First-principles data

According to TPSS, monoclinic Cu₃Mn₂ (space group C2/m) has a calculated VBM–CBM gap of 0.00 eV.

At the PET-OMat-S+D3(BJ) (machine-learned potential) level, monoclinic BiBr₈Nb (space group C2/m) shows a G_VRH of 6.02 GPa, a Hill Young's modulus EH of 15.47 GPa and a ν_VRH of 0.286.

At the DFT (LDA) level, cubic CrGa₂Mn (space group Fm-3m) shows a near-Fermi-level density of states (DOS, window half-width ≈ 0.2 eV) of 0.793 states/eV per atom, an avg. Fermi velocity vF of 3.136 10⁵ m/s, a DOS spin polarization near EF of -47.52 % and a maximum local spin moment of 2.048 μ_B.

According to PBE+D3(BJ), trigonal Pt₃SSe₇Ti (space group P3m1) ((11-20) biaxial strain, ε = +2.4%) has an a-axis length of 3.753 Å, a c-axis length of 20.89 Å, a mass density of 8.083 g cm⁻³, a mean nearest-neighbour (NN) spacing of 2.512 Å, a shortest Ti–neighbor distance in the first coordination shell of 2.472 Å and a first-shell Ti bond distance (max.) of 2.677 Å.